DFT results

[GGA-PBEsol] ordered Al0.25In0.25Ga0.5Sb (#7), 2/2 superlattice: enthalpy of formation = -0.09 eV per atom
[rVV10] ordered GeS0.5Te0.25Se0.25 (#6), 1/1 superlattice: enthalpy of formation = -0.27 eV per atom
[rVV10] AuBiNCl (R3m): enthalpy of formation = 0.44 eV per atom
[GGA-PBE] Mg2SrN2 (#164): enthalpy of formation = -0.70 eV per atom
[PET-MAD-S 1.6 (machine-learned potential)] TaHfZr2Ge4 (#47), 2/2 superlattice: enthalpy of formation = -0.40 eV per atom
[LDA] VSSe, two-dimensional crystal (remark: doubtful: it includes the strain energy of another functional's geometry): enthalpy of formation = -0.83 eV per atom
[LDA] NbZrCaBaO6 (#38), 2/2 superlattice (remark: doubtful: it includes the strain energy of another functional's geometry): enthalpy of formation = -3.38 eV per atom
[LDA] CoMnAs4 (#10) (remark: doubtful: it includes the strain energy of another functional's geometry): enthalpy of formation = -0.29 eV per atom
[PET-MAD-S 1.6 (machine-learned potential)] Cs2SnBr3Cl3 (R-3m), 2 + 2 superlattice: enthalpy of formation = -1.69 eV per atom
[SevenNet-l3i5 (machine-learned potential)] ordered Mo0.5W0.5AlN2 (#156), 1/1 superlattice: enthalpy of formation = -0.61 eV per atom
[GGA-PBEsol] PtRuNi2Ge4 (Pm) (remark: doubtful: it relaxed to a cell whose proportions differ from the given one's by over 8%): enthalpy of formation = -0.32 eV per atom
[PET-OMat-S (machine-learned potential)] Al2YSiGe (#156), 1/1 superlattice: enthalpy of formation = -0.40 eV per atom
[LDA] SbNbC2, two-dimensional crystal: enthalpy of formation = 0.72 eV per atom
[PBE+D3(BJ)] SbAsS2I2 (P21/m), 2 + 2 superlattice: enthalpy of formation = -0.45 eV per atom
[LDA] NiCoMn (#107) (remark: doubtful: it includes the strain energy of another functional's geometry): enthalpy of formation = 0.04 eV per atom
[optB88-vdW] ordered ZnSe0.5S0.5 (#31): enthalpy of formation = -0.78 eV per atom
[PET-OMat-S (machine-learned potential)] ordered GaP0.25As0.25Sb0.5 (#8): enthalpy of formation = -0.21 eV per atom
[PET-MAD-S 1.6 (machine-learned potential)] WAl5 (P6322): enthalpy of formation = -0.18 eV per atom
[rSCAN] Cd2SeSO8 (#38), 1/1 superlattice (remark: doubtful: it includes the strain energy of another functional's geometry): enthalpy of formation = -1.23 eV per atom
[rev-vdW-DF2] ordered SnS0.25Se0.5Te0.25 (#6): enthalpy of formation = -0.43 eV per atom
[RPBE] ordered K0.5Na0.5HO (#6): enthalpy of formation = -1.28 eV per atom
[PBE+D3] CaMgCd2Cl8 (P2/m), 1 + 1 superlattice: enthalpy of formation = -1.70 eV per atom
[LDA] LiBiSn2O6 (R3) (remark: doubtful: it includes the strain energy of another functional's geometry): enthalpy of formation = -1.79 eV per atom
[PET-OMat-S (machine-learned potential)] IrNi (#123), 1/1 superlattice: enthalpy of formation = 0.05 eV per atom